{"compound": "ferroelectric orthorhombic HfO2", "system": "La_{Hf}–La_{Hf}", "method": "HSE06", "remark": "the host may rearrange around La_Hf–La_Hf(+2); the host may rearrange around La_Hf(+2)", "Eb (positive means attraction) for Fermi level at the host's own trapped hole's level [eV]": 0.25}